First-principles data

1. antipolar orthorhombic (Pbca) Hf0.5Zr0.5O2 with Ti on 12.5% of the cation sites, clamped to the polar phase's (111) plane at 0% biaxial strain, in its own lowest orientation, one quasi-random Hf14Zr14Ti4O64 cell: r²SCAN+rVV10 average effective coordination number of O 3.4, mean bond length around O 2.122 Å
2. (Y, V)-codoped t-HfO₂ (P42/nmc) with dopants on 3.12% and 3.12% of cation sites, respectively, stress-free, one quasi-random Hf30YVO64 cell: r²SCAN+rVV10 (remark: the tetragonal cell is distorted, and is tetragonal only on average) average effective coordination number of O 3.2, mean bond length around O 2.108 Å
3. aluminum-doped Hf₀.₇₅Zr₀.₂₅O₂, antipolar orthorhombic phase (Pbca), 12.5% of cation sites doped, 3.12% of oxygen sites vacant as compensation, stress-free, one quasi-random Hf21Zr7Al4O62 cell: r²SCAN+rVV10 average effective coordination number of O 3.2, mean bond length around O 2.090 Å
4. polar orthorhombic (Pca21) Hf0.5Zr0.5O2 with Ba on 3.12% of the cation sites and compensating vacancies on 1.56% of the O sites, clamped to the polar phase's (111) plane at -1% biaxial strain, in its own lowest orientation, one quasi-random Zr16Hf15BaO63 cell: r²SCAN+rVV10 average effective coordination number of O 3.3, mean bond length around O 2.130 Å